Within DD-PBE0 on HSE06 geometries, a complex of Hf at the Al position and interstitial O in α-alumina (charge +2, spin 1/2, about C1 symmetry, nucleus: Al with 6 O at 1.75 to 1.93 Å, 1.78 Å from the atom with the most spin) is found to have a quadrupole coupling eQVzz/h of ²⁷Al of -10.5 MHz and a net spin on the atom (in its Voronoi cell) of -0.009 electrons.